Formula & Space group & Functional & Remark & Result \\
\hline
rhombohedral C2NbV & #166 & r2SCAN meta-GGA & the magnetic order is undecided & site magnetic moment (max.) 0.35 μB; saturation magnetization 0.00 T; spin polarization ratio at the Fermi energy (absolute value) 0.0 %; magnetic energy difference ΔE = E_other − EFM (lowest-energy other order) -1 meV per magnetic atom \\
Si: silicon with 2 C, 1 Ge and 1 H added, and 1 Si removed, in charge state −1, structure d65a36 & - & our DFT code (PBEsol) & - & energy difference ΔE with respect to the starting configuration -1.46 eV \\
crystal of GaAs grown at anion share 1 and a temperature of 700 °C, with zinc doping of 10^20.15 per cm³ & - & VASP (PBEsol with hybrid band edges) & - & log10 hole carrier concentration (cm-3) 19.93; common logarithm of the compensating charge per cubic centimetre 19.73; thermodynamic supersaturation 0.145 eV \\
orthorhombic Cu4Se3Tl & #58 & r2SCAN meta-GGA & - & magnetic moment per atom 0.00 μ_B/atom \\